Simulation summary

formula & symmetry & theory & result \\
\hline
RbAg2IBr2 & P2_1/m & r2SCAN+rVV10 & Bader partial charge averaged over Rb sites 0.86 e; Bader partial charge averaged over Ag sites 0.36 e; Bader partial charge averaged over I sites -0.35 e; Bader partial charge averaged over Br sites -0.62 e \\
PtCuAu3 intermetallic & C2/c & r2SCAN meta-GGA & Bader partial charge averaged over Pt sites -0.21 e; Bader partial charge averaged over Cu sites 0.45 e; Bader partial charge averaged over Au sites -0.08 e \\
Mg5Rh4Zn & P4/mmm & r2SCAN meta-GGA & Bader partial charge averaged over Mg sites 1.58 e; Bader partial charge averaged over Rh sites -1.70 e; Bader partial charge averaged over Zn sites -1.09 e \\
ThRe4P2 & Cmmm & r2SCAN meta-GGA & Bader partial charge averaged over Th sites 1.84 e; Bader partial charge averaged over Re sites -0.01 e; Bader partial charge averaged over P sites -0.91 e \\
La4PCl5 & C2/m & r2SCAN+rVV10 & Bader partial charge averaged over La sites 1.56 e; Bader partial charge averaged over P sites -2.13 e; Bader partial charge averaged over Cl sites -0.83 e \\
manganese palladium oxide (MnPd3O8) & R-3m & r2SCAN meta-GGA & Bader partial charge averaged over Mn sites 1.96 e; Bader partial charge averaged over Pd sites 1.48 e; Bader partial charge averaged over O sites -0.80 e \\
rubidium barium lead sulfide (Rb2BaPb2S4) & C2/m & r2SCAN+rVV10 & Bader partial charge averaged over Rb sites 0.82 e; Bader partial charge averaged over Ba sites 1.44 e; Bader partial charge averaged over Pb sites 0.76 e; Bader partial charge averaged over S sites -1.15 e \\
Hf6NS & R-3 & r2SCAN meta-GGA & Bader partial charge averaged over Hf sites 0.67 e; Bader partial charge averaged over N sites -2.08 e; Bader partial charge averaged over S sites -1.93 e \\
manganese indium tin selenide (MnIn4SnSe8) & R3m & r2SCAN+rVV10 & Bader partial charge averaged over Mn sites 1.18 e; Bader partial charge averaged over In sites 1.20 e; Bader partial charge averaged over Sn sites 0.92 e; Bader partial charge averaged over Se sites -0.86 e \\
C4H4AgN3O2 & Pca21 & r2SCAN+rVV10 & Bader partial charge averaged over Ag sites 0.66 e; Bader partial charge averaged over C sites 1.06 e; Bader partial charge averaged over O sites -1.27 e; Bader partial charge averaged over N sites -0.98 e; Bader partial charge averaged over H sites 0.15 e \\
Ag3In & I4/mmm & r2SCAN meta-GGA & Bader partial charge averaged over Ag sites -0.15 e; Bader partial charge averaged over In sites 0.44 e \\
Cd2Os(CN)6 & P-31m & r2SCAN meta-GGA & Bader partial charge averaged over Cd sites 1.39 e; Bader partial charge averaged over Os sites 1.28 e; Bader partial charge averaged over C sites 0.85 e; Bader partial charge averaged over N sites -1.53 e \\
La2PtIn intermetallic & Cmcm & r2SCAN meta-GGA & Bader partial charge averaged over La sites 1.37 e; Bader partial charge averaged over Pt sites -1.80 e; Bader partial charge averaged over In sites -0.94 e \\
C3H5CuIN3S & P21/c & r2SCAN+rVV10 & Bader partial charge averaged over Cu sites 0.44 e; Bader partial charge averaged over C sites 0.73 e; Bader partial charge averaged over N sites -0.98 e; Bader partial charge averaged over H sites 0.18 e; Bader partial charge averaged over S sites -0.07 e; Bader partial charge averaged over I sites -0.51 e \\
bismuth platinum telluride (BiPt2Te3) & P-3m1 & r2SCAN+rVV10 & Bader partial charge averaged over Bi sites 0.57 e; Bader partial charge averaged over Pt sites -0.56 e; Bader partial charge averaged over Te sites 0.18 e \\
Ca2Cu3Ga2 & C2/m & r2SCAN meta-GGA & Bader partial charge averaged over Ca sites 1.35 e; Bader partial charge averaged over Cu sites -0.53 e; Bader partial charge averaged over Ga sites -0.56 e \\
BiMnF5 & C2/c & r2SCAN+U & Bader partial charge averaged over Bi sites 2.27 e; Bader partial charge averaged over Mn sites 1.67 e; Bader partial charge averaged over F sites -0.79 e \\
NaCuTiTeSe2 & P2_1/m & r2SCAN meta-GGA & Bader partial charge averaged over Na sites 0.87 e; Bader partial charge averaged over Cu sites 0.20 e; Bader partial charge averaged over Ti sites 1.68 e; Bader partial charge averaged over Te sites -0.61 e; Bader partial charge averaged over Se sites -1.07 e \\
Ta5GaGe2 & I4/mcm & r2SCAN meta-GGA & Bader partial charge averaged over Ta sites 0.69 e; Bader partial charge averaged over Ga sites -1.02 e; Bader partial charge averaged over Ge sites -1.22 e \\
ScRhPdBi intermetallic & F-43m & r2SCAN meta-GGA & Bader partial charge averaged over Sc sites 1.59 e; Bader partial charge averaged over Rh sites -0.98 e; Bader partial charge averaged over Pd sites -0.70 e; Bader partial charge averaged over Bi sites 0.08 e \\
calcium gallium phosphide (Ca3Ga2P4) & C2/c & r2SCAN meta-GGA & Bader partial charge averaged over Ca sites 1.46 e; Bader partial charge averaged over Ga sites 0.82 e; Bader partial charge averaged over P sites -1.50 e \\
La2Mo3O12 & C2/c & r2SCAN meta-GGA & Bader partial charge averaged over La sites 2.31 e; Bader partial charge averaged over Mo sites 2.75 e; Bader partial charge averaged over O sites -1.07 e \\
titanium iridium phosphide (TiIrP) & P2_1/m & r2SCAN meta-GGA & Bader partial charge averaged over Ti sites 1.51 e; Bader partial charge averaged over Ir sites -0.81 e; Bader partial charge averaged over P sites -0.70 e \\
cesium platinum selenide (CsPt2Se3) & R-3m & r2SCAN+rVV10 & Bader partial charge averaged over Cs sites 0.80 e; Bader partial charge averaged over Pt sites 0.01 e; Bader partial charge averaged over Se sites -0.27 e \\